DFT results

hafnia (Pca21, #29), nearest-neighbor v_O–C_O pair, charge -2, at a 4-fold site of O, C1 symmetry, local vibrational mode: the only one by r2SCAN (remark: its lab check passed, but had no case like this; may lie within the host's longitudinal optical band) -> harmonic isotopic shift Δν relative to ¹²C on ¹³C labeling of the defect's C atom -25.0 1/cm
zinc-blende GaAs (F-43m), O on As's site next to interstitial H, charge 0, C3v symmetry, local vibrational mode: the 3rd highest of 4, shared by the defect's O and H, 2-fold degenerate by r2SCAN (remark: the cell may be too small) -> isotopic shift in harmonic frequency when the defect's ¹⁶O is replaced by ¹⁸O -17.5 1/cm